Compound; Space group; Case; Theory; Remark; Volume [Å³ per atom]
tetragonal barium iron tantalate; P4/mmm, no. 123; uniaxial strain ε = -3% along [110]; r²SCAN; not the ground state; 13.3
trigonal Hf2Zr2S3Se5; P3m1, no. 156; biaxial ε_∥ = +2%, (0001) plane; MACE-MPA-0+D3(BJ) (machine-learned potential); -; 24.1